DFT results

MACE-MPA-0 (machine-learned potential) gives the (0 1 0) surface of Sc$_{4}$BBr$_{3}$Cl$_{2}$ in #12 (7.2 Å film) a surface energy γ of 0.75 J/m².
MACE-MPA-0 (machine-learned potential) predicts that the (0 0 1) surface of Sc$_{2}$As in #129 (14.8 Å film) has a surface energy γ of 1.08 J/m².
GGA-PBEsol predicts that the (0 1 0) surface of HfCo$_{6}$Zn$_{5}$ in #65 (6.1 Å film) has a surface energy γ of 2.11 J/m².
HSE12s predicts that the (100) surface of LaRhSn2 in Cmcm (4.5 Å film) (remark: doubtful: it includes the strain energy of another functional's geometry) has a surface energy γ of 0.97 J/m².
LDA gives the (1 0 0) surface of Pt$_{4}$Pd$_{3}$ in #71 (4.1 Å film) (remark: doubtful: it includes the strain energy of another functional's geometry) a surface energy γ of 2.70 J/m².
HISS gives the (1 0 1) surface of Ta$_{2}$Ge in #140 (6.0 Å film) (remark: doubtful: it includes the strain energy of another functional's geometry) a surface energy γ of 2.50 J/m².
GGA-PBEsol gives the (10-11) surface of Ir4Ni in R-3m (4.6 Å film) a surface energy γ of 3.09 J/m².
GGA-PBEsol predicts that the (0 1 0) surface of Cd$_{3}$STe$_{2}$ in #44 (13.3 Å film) has a surface energy γ of 0.26 J/m².
HSE predicts that the (1 0 0) surface of CrB-type vanadium monoboride (9.0 Å film) (remark: doubtful: it includes the strain energy of another functional's geometry) has a surface energy γ of 4.86 J/m².
r²SCAN gives the (1 1 0) surface of Ge$_{2}$SnTe$_{4}$ in #12 (11.6 Å film) a surface energy γ of 0.17 J/m².
GGA-PBEsol predicts that the (1 1 0) surface of BaMg in #123 (12.2 Å film) has a surface energy γ of 0.47 J/m².
GGA-PBEsol predicts that the (0 1 0) surface of Y$_{3}$GaSe$_{2}$ in #71 (5.7 Å film) has a surface energy γ of 0.77 J/m².
MACE-MPA-0 (machine-learned potential) gives the (0 0 1) surface of CaFeGe$_{2}$O$_{6}$ in #15 (5.2 Å film) a surface energy γ of 0.79 J/m².
HSE03 predicts that the (010) surface of Hf2S3 in C2/m (15.9 Å film) (remark: doubtful: it includes the strain energy of another functional's geometry) has a surface energy γ of 0.70 J/m².
PET-OMAD-S (machine-learned potential) predicts that the (100) surface of Ta5Mo2 in I4/mmm (6.4 Å film) has a surface energy γ of 3.18 J/m².
MACE-MPA-0 (machine-learned potential) gives the (1 1 0) surface of Hf$_{2}$FeIn in #123 (4.3 Å film) a surface energy γ of 1.37 J/m².